Calculated properties

compound; system; theory; electron affinity [eV]
CrBr2Cl; nanosheet; HSEsol; 4.35